O vacancy with added F near the Al2O3/As-terminated In0.5Ga0.5As(001) interface, 1.8 Å into amorphous Al2O3 from interface 1, the upper As-terminated In0.5Ga0.5As(001) face against Al2O3 / TASK (remark: one site in one model; a metastable level in HSE06; the same calculation in HSE06 missed its lab check) / transition level above valence band of In0.5Ga0.5As (+1/0): 0.43 eV / transition level above valence band of In0.5Ga0.5As (0/-1): 0.58 eV
a P vacancy near the interface of pseudomorphic In0.5Ga0.5As on InP(001), 5.2 Å into the InP from interface 1, at a site bonded to 4 In / r²SCAN (remark: one site in one model; one charge is only metastable; the same calculation in HSE06 missed its lab check) / transition level above valence band of In0.5Ga0.5As (+3/+2): -0.31 eV / transition level above valence band of In0.5Ga0.5As (+3/+1): -0.49 eV / transition level above valence band of In0.5Ga0.5As (+2/+1): -0.66 eV / transition level above valence band of In0.5Ga0.5As (+1/0): 0.41 eV / transition level above valence band of In0.5Ga0.5As (+1/-1): 0.34 eV / transition level above valence band of In0.5Ga0.5As (0/-1): 0.26 eV